Calculated properties

Crystal; Case; Functional; Remark; Result
α-cristobalite SiO2(101) with single silanols (one OH per surface Si) at 4.9 per nm²; "reaction O-H* + Ni(iPr-amd)2 → O-Ni(iPr-amd)* + HiPr-amd (first ligand exchange; iPr-amd = N,N'-diisopropylacetamidinato), 1.63 nm² surface cell"; RPBE//r2SCAN+rVV10; not checked against measurements; "adsorption energy of the reactant before it reacts (negative values mean binding) 0.22 eV; net reaction energy including product desorption, from separated reactants to separated products 0.02 eV; energy of reaction from isolated reactants to isolated products, at the best site identified 0.11 eV"
I/Si(100)-(2×1) with I-Si-Si-I dimers; etch step (*Si)2(*SiI)SiI + Cl2(g) → (*Si)2SiICl + *SiICl (Cl2 breaking the Si-Si dimer bond), 1.18 nm² surface cell; RPBE//r2SCAN+rVV10; "not checked against measurements; includes the strain of a crowded layer"; "ΔE_ads prior to reaction (< 0 when bound) 0.06 eV; energy of the product state with respect to the non-interacting reactants 1.70 eV; reaction energy E_rxn of product formation at the best site located, referenced to infinitely separated reactants 1.01 eV"